Computed values

We ran LDA on rescaled PBEsol geometries on a (301)-oriented aluminum surface [Fm-3m] (unreconstructed, vicinal to (100)) (remark: not checked against measurements) and found that its surface formation energy is 1.19 J m⁻². In experiments on Al (Fm-3m), the mean surface energy is 1.14 J/m² (at 23-32% of melting temperature, possibly oxidized surface, void annealing).
We ran r²SCAN on r²SCAN+rVV10 geometries on a freestanding (011)-oriented Hf0.5Zr0.5O2 thin film 8 cation layers thick, cut from the ferroelectric orthorhombic Pca2_1 phase (polar axis c, Hf and Zr in alternate planes, with 1 × (NH2⁻ added on the positive face and H⁺ added on the negative face) per 37 Å² cell) (remark: not checked against measurements) and found that its surface formation energy (mean of both faces, relative to the crystal and free NH3 at 0 K) is 1.31 J m⁻², its E_rel w.r.t. monoclinic P21/c bulk and NH3(g) at 0 K is 439.0 meV per cation and its bulk energy of the parent phase with respect to monoclinic P21/c bulk is 54.6 meV per cation.
When a free-standing (110) film of 12 cation layers cut from rock salt (Fm-3m) GaN (bare) is calculated with r²SCAN+rVV10 (remark: not checked against measurements; it may have no barrier to the lower form; only metastable), the surface formation energy (mean of both faces) is 1.87 J m⁻², the total energy minus that of bulk wurtzite (B4, P63mc) is 1112.1 meV per cation, the E_rel with respect to the lowest minimum located for this film is 90 meV per cation and the magnitude of the vacuum-level offset between the two faces is 0.00 eV.
We ran PBEsol on r²SCAN+rVV10 geometries on a free-standing (110) slab of tetragonal (P42/nmc) HfO2 with 6 cation layers (indexed on a 3.6 × 3.6 × 5.2 Å cell, with 4 H2O taken up on each face per 26 Å² cell) (remark: the same calculation in r2SCAN+rVV10 missed its lab check) and found that its surface formation energy (mean of both faces, relative to the crystal and free H2O at 0 K) is -1.22 J m⁻².
We ran r²SCAN+rVV10//rev-vdW-DF2 on a (111)-oriented zirconium disilicide surface [Cmcm] (outer planes as cut: Si2/Si/Zr/Zr at depths of 0.0/0.8/0.9/1.7 Å, axes: 3.7 × 14.8 × 3.7 Å) (remark: not checked against measurements) and found that its surface formation energy (at mid-range chemical potentials) is 1.87 J m⁻².
When a (210)-oriented tungsten disilicide surface (C11b structure, unreconstructed, vicinal to (110)) is calculated with r²SCAN+rVV10 on rescaled PBEsol geometries (remark: not checked against measurements), the surface formation energy is 2.90 J m⁻².
We ran PBEsol on a (11-26)-oriented ruthenium metal surface [P63/mmc] (unreconstructed, vicinal to (0001)) (remark: not checked against measurements) and found that its surface formation energy is 3.64 J m⁻².
When an unsupported (100) nanosheet comprising 6 cationic layers of antipolar Pbca-ZrO2 (indexed on a 10.1 × 5.3 × 5.1 Å cell, with 1 × (O replaced by 2 F) on each face per 27 Å² cell) is calculated with r²SCAN on r²SCAN+rVV10 geometries (remark: not checked against measurements), the surface formation energy (mean of both faces, relative to the crystal and free HF and H2O at 0 K) is 0.32 J m⁻², the E_form referenced to monoclinic P21/c bulk and free molecular HF and H2O at 0 K is 129.7 meV per cation, the bulk energy of the parent phase with respect to monoclinic P21/c bulk is 39.8 meV per cation, the ΔE per O → 2 F exchange vs. the bare slab (HF in, H2O out, negative if favorable) is -2.597 eV and the magnitude of the vacuum-level offset between the two faces is 0.00 eV.
When a free-standing (10-10) film of 12 cation layers cut from α (corundum, R-3c) Al2O3 (indexed on a 4.8 × 4.8 × 13.0 Å cell, with 3 HF taken up on each face per 62 Å² cell) is calculated with PBEsol on r²SCAN+rVV10 geometries (remark: not checked against measurements), the surface formation energy (mean of both faces, relative to the crystal and free HF at 0 K) is 0.47 J m⁻², the energy relative to bulk corundum (α phase, R-3c) and isolated HF at 0 K is 75.6 meV per cation and the mean HF uptake energy per molecule, relative to the adsorbate-free film (negative if downhill) is -2.336 eV.
When the (7 7 -1) surface of Cu [Fm-3m] (unreconstructed, vicinal to (110)) is calculated with LDA on rescaled PBEsol geometries (remark: not checked against measurements), the surface formation energy is 2.07 J m⁻².
When the (011) surface of Ni2Si [Pnma] (outer planes as cut: Si2/Ni2/Ni2/Ni2 at depths of 0.0/0.2/1.0/1.4 Å, axes: 5.0 × 3.7 × 7.0 Å) is calculated with rev-vdW-DF2 (remark: not checked against measurements), the surface formation energy is 2.35 J m⁻².
We ran optB88-vdW//rev-vdW-DF2 on a (10-10)-oriented Ni2Al3 surface [P-3m1] (outer planes as cut: AlNi/Al/AlNi/AlNi at depths of 0.0/1.2/2.3/3.5 Å, axes: 4.0 × 4.0 × 4.9 Å) (remark: not checked against measurements) and found that its surface formation energy is 2.19 J m⁻².